First-principles data

We ran r²SCAN and PBEsol+U on MnGe2Te2F2 (P-4m2) (remark: has imaginary modes) and found that its electronic permittivity is 12.1, its refractive index is 3.48, its birefringence is 0.733, its reflectance below the gap is 0.307, its electronic polarisability is 27.5 Å³ per formula unit and its highest polar longitudinal frequency is 344 cm-1.